When the gas-phase dissociation BMe2(OMe) → BMe2 + OCH3 is calculated with PBE0-D3(BJ)//ωB97X-D3(BJ) (remark: not checked against measurements), the energy required to break the bond at T = 0 K is 5.59 eV.
When IrGe4 (iridium germanide) (P3121) (structure optimized with r2SCAN) is calculated with LAK, the ρλ along the a axis at constant λ is 115 ×10⁻¹⁶ Ω m², the product of bulk resistivity and electron mean free path for current along c, with constant mean free path is 23.3 ×10⁻¹⁶ Ω m² and the ratio λ/⟨σ⟩ of mean free path to direction-averaged conductivity (constant λ) is 49.7 ×10⁻¹⁶ Ω m².
We ran r2SCAN+rVV10 on NF3 adsorbed on TiN(111) terminated by a complete O layer on the sites of the next N layer (1.08 intact molecules per nm²) (remark: an idealized termination; at best metastable, as a reacted form is lower in r2SCAN+rVV10) and found that its net QTAIM charge of the adsorbate is 0.00 e and its Δφ upon adsorption is 0.05 eV.
We ran HISS on a gallium-on-nitrogen antisite in wurtzite GaN (P63mc) (M_tot = 1 μ_B at q = -1, M_tot = 0 μ_B at q = -2) (remark: such values missed their lab check) and found that its relaxation energy in charge state -1, from the equilibrium geometry of charge state -2 is 0.57 eV, its Huang–Rhys factor in charge state -1, starting from the geometry of charge state -2 is 14, its effective harmonic phonon energy of the q = -1 potential energy curve in the -1/-2 configuration coordinate diagram is 34 meV, its relaxation energy in charge state -2, from the equilibrium geometry of charge state -1 is 0.57 eV, its Huang–Rhys factor in charge state -2, starting from the geometry of charge state -1 is 14 and its effective harmonic phonon energy of the q = -2 potential energy curve in the -1/-2 configuration coordinate diagram is 34 meV.